Computed values

B on Mg's site next to B on Mg's site in MgO (Fm-3m) (charge -1, C2v symmetry, atom: one of the defect's two B, with 2 O, 1 B and 1 Mg as neighbours) was studied in DFT (r2SCAN), where its largest eigenvalue of the on-site force-constant matrix (all other atoms held fixed) equals 51.5 eV/Å², its middle eigenvalue of the on-site force-constant matrix with all other atoms held fixed equals 23.0 eV/Å² and its on-site IFC (softest axis, other atoms fixed) equals 10.7 eV/Å². Al on Ga's site next to Si on Ga's site in β-Ga2O3 (C2/m) (charge +1, at a 6-fold site of Ga and a 4-fold site of Ga, Cs symmetry, atom: the defect's Si, with 4 O as neighbours) was studied in DFT (r2SCAN), where its largest eigenvalue of the on-site force-constant matrix (all other atoms held fixed) equals 43.3 eV/Å², its middle eigenvalue of the on-site force-constant matrix with all other atoms held fixed equals 41.9 eV/Å² and its on-site IFC (softest axis, other atoms fixed) equals 37.2 eV/Å². Within DFT (r2SCAN), the Sb_Si-B_Si associate in zinc blende Si0.5Ge0.5 (F-43m) (an ordered alloy, charge 0, Cs symmetry, atom: the defect's B, with 4 Ge as neighbours) is found to have a largest eigenvalue of the on-site force-constant matrix (all other atoms held fixed) of 11.9 eV/Å², a middle eigenvalue of the on-site force-constant matrix with all other atoms held fixed of 11.3 eV/Å² and an on-site IFC (softest axis, other atoms fixed) of 11.1 eV/Å². Within DFT (r2SCAN), the O_i-F_C associate in 4H-SiC (4H polytype, charge 0, Cs symmetry, atom: the defect's F, with 2 Si and 1 O as neighbours) is found to have a largest eigenvalue of the on-site force-constant matrix (all other atoms held fixed) of 13.2 eV/Å², a middle eigenvalue of the on-site force-constant matrix with all other atoms held fixed of 12.6 eV/Å² and an on-site IFC (softest axis, other atoms fixed) of 6.07 eV/Å². Within DFT (r2SCAN), the Sn_Ge-C_Ge associate in alpha-Ge (at the measured lattice, charge 0, C3v symmetry, atom: the defect's C, with 3 Ge and 1 Sn as neighbours) is found to have a largest eigenvalue of the on-site force-constant matrix (all other atoms held fixed) of 11.5 eV/Å², a middle eigenvalue of the on-site force-constant matrix with all other atoms held fixed of 11.5 eV/Å² and an on-site IFC (softest axis, other atoms fixed) of 11.3 eV/Å². Within DFT (r2SCAN), the v_N-Be_Al associate in wurtzite AlN (charge +2, Cs symmetry, atom: the defect's Be, with 3 N as neighbours) is found to have a largest eigenvalue of the on-site force-constant matrix (all other atoms held fixed) of 15.8 eV/Å², a middle eigenvalue of the on-site force-constant matrix with all other atoms held fixed of 14.9 eV/Å² and an on-site IFC (softest axis, other atoms fixed) of 10.2 eV/Å². Within DFT (r2SCAN), the Si_Ge-F_O associate in quartz-type GeO2 (charge +1, C1 symmetry, atom: the defect's F, with 1 Si, 6 O and 1 Ge as neighbours) is found to have a largest eigenvalue of the on-site force-constant matrix (all other atoms held fixed) of 33.9 eV/Å², a middle eigenvalue of the on-site force-constant matrix with all other atoms held fixed of 3.79 eV/Å² and an on-site IFC (softest axis, other atoms fixed) of 3.19 eV/Å².